Computed values

compound, case, method, remark, isotropic ¹¹⁹Sn hyperfine coupling constant A_iso [MHz], anisotropic ¹¹⁹Sn hyperfine coupling constant b (A∥ = a + 2b) [MHz]
tetragonal rutile tin dioxide, "tin vacancy (VSn), charge -2, spin 1, about Ci symmetry, nucleus: Sn with 6 O at 2.02 to 2.08 Å, 2.07 Å from the atom with the most spin, mean of 2 alike", PBEsol on HSE06 geometries, this charge is never the stable one; the isotropic part lacks core polarization, 125, 1.99